AgTaN<sub>2</sub> (I-42d) / vdW-DF3-opt1 / CBM effective mass: 0.42 m0
moganite (silica) / r2SCAN / CBM effective mass: 0.50 m0 [lab value: SiO2 (amorphous): electron mass 0.5 m_e (film, tunnelling effective mass, thermally grown thin oxide, Fowler-Nordheim tunnelling)]
HfPt<sub>3</sub>S<sub>8</sub> (C2/m), 2D form, 1-layer slab / HISS / CBM effective mass: 0.33 m0
CaZnP (C2/m) / N12 (remark: doubtful) / CBM effective mass: 1.04 m0